Simulation summary

HCl-induced Si–Si bond scission in the silicon model cluster Si(OH)3–SiH3 in the aqueous phase, 3 further explicit waters, etchant at 1 mol/L, its parts already together, direct path with no adduct by ωB97M-V/SMD//B3LYP-D4 (remark: this method missed its lab check; the change with temperature is unreliable) → free energy of activation ΔG_act (80 °C, max. rise from reactants or any prior minimum) 129.5 kJ mol⁻¹, decadic logarithm of the Eyring–Polanyi rate per bond in s⁻¹ at 80 °C with the pre-formed etchant complex at 1 mol dm⁻³ -6.3